Computed values

r2SCAN gives H at an interstitial site in a-InGaZnO4 (charge: +1, geometry: hydroxyl, O–Ga: 1.84 Å, O–In: 2.12 Å, H to next O: 1.44 Å) (remark: a learned potential made the glass; this method's wavenumbers just missed their lab check) an O-H stretching frequency in the harmonic approximation of 2309 1/cm, a d_O-H of 1.040 Å and a Bader net charge on hydrogen of 0.64 e.
r2SCAN predicts that H at an interstitial site in amorphous In-Ga-Zn oxide (In:Ga:Zn = 5:1:6 at. ratio) (charge +1, hydroxyl O bonded to Zn at 2.01, 2.08 and 2.14 Å, next O at 2.11 Å from H) (remark: a learned potential made the glass; this method's wavenumbers just missed their lab check) has an O-H stretching frequency in the harmonic approximation of 3593 1/cm, a d_O-H of 0.974 Å and a Bader net charge on hydrogen of 0.59 e.